Simulation summary

According to DFT (PBEsol), the (11-20) surface plane of HfNb2VN4 (space group P3m1) (film 7.4 angstroms in thickness) has an E_surf of 2.70 J/m².